First-principles data

ordered KI0.25Cl1.75 (space group P1)
functional: MS0
remark: doubtful
conduction-band effective mass: 1.33 m_e

BeHg2Zn2Se5 (space group I-4m2)
functional: r²SCAN
conduction-band effective mass: 0.09 m_e

PbSrN2 (space group I-42d)
functional: r²SCAN
conduction-band effective mass: 0.23 m_e

Sn2LiNaF6 (space group R3)
functional: GGA-PBEsol
conduction-band effective mass: 0.65 m_e

AlB4N5 (space group I-4m2)
functional: MVS
conduction-band effective mass: 0.48 m_e

FrCs3I4 (space group Cmmm)
functional: TASK
remark: doubtful
conduction-band effective mass: 0.45 m_e

Mg2Rb2H4ClF (space group I4/mmm)
functional: r2SCAN+D4
conduction-band effective mass: 0.40 m_e

ScBiAs2Se4Te2 (space group Cm)
functional: MS0
conduction-band effective mass: 0.21 m_e

Li2TeBr6 (space group P-31m)
functional: optB88-vdW
conduction-band effective mass: 0.66 m_e

MnCaBr6 (space group C2)
functional: rVV10
conduction-band effective mass: 1.10 m_e

Bi3Al3Cd2ZnTe3 (space group Cm)
functional: r²SCAN
conduction-band effective mass: 0.03 m_e

CsHgInI6 (space group P312)
functional: r2SCAN+D4
remark: doubtful
conduction-band effective mass: 0.59 m_e